crystal; space group; method; formation energy [eV atom⁻¹]
As4Ga3In; Pmn21; r2SCAN; -0.42
AlFe14Ga; Cmmm; r2SCAN; -0.06